Calculated properties

## Ni3In2PBr [R3m], +2% biaxial strain in the (0001) plane
LDA results
remark: doubtful
mean in-plane stress, positive in tension: 2.821 GPa

## shandite (Ni3Pb2S2), +3% equibiaxial strain in (0001)
LDA results
mean in-plane stress, positive in tension: 3.768 GPa

## In2SeS [Pm, No. 6], +2.4% (001) biaxial strain, out-of-plane dimension fixed
CHGNet 0.3.0+D3(BJ) (machine-learned potential) results
mean in-plane stress, positive in tension: 1.214 GPa

## CdZnO2 [Cm, No. 8], -3% equibiaxial strain in (001)
PBE results
mean in-plane stress, positive in tension: -3.710 GPa

## Co2PtPd [Pmmm, No. 47], +1.5% equibiaxial strain in (001)
PET-OMat-S (machine-learned potential) results
mean in-plane stress, positive in tension: 5.095 GPa

## 6H-SiC [P63mc], +2.4% biaxial strain in the (11-20) plane, other dimensions held
PBEsol results
mean in-plane stress, positive in tension: 12.65 GPa

## Ru2PS2Br [P21, No. 4], +2.25% equibiaxial strain in (001)
LDA results
mean in-plane stress, positive in tension: 7.946 GPa

## Ca3In2As4 [Pnnm], +1.5% biaxial strain in the (010) plane
PBEsol results
mean in-plane stress, positive in tension: 1.448 GPa

## MnO [I-4m2, No. 119], -1.5% equibiaxial strain in (001)
rigid-ion Morse (force field) results
mean in-plane stress, positive in tension: 0.352 GPa

## 2H-CuAlO2, +1% equibiaxial strain in (0001)
PBEsol results
remark: doubtful
mean in-plane stress, positive in tension: 3.364 GPa

## Ba3ZrTi2O9 [P4/mmm, No. 123], -1.5% equibiaxial strain in (100)
PBEsol results
mean in-plane stress, positive in tension: -5.845 GPa

## RbCdSb [P4/nmm, No. 129], +2.4% (001) biaxial strain, out-of-plane dimension fixed
LDA results
mean in-plane stress, positive in tension: 1.485 GPa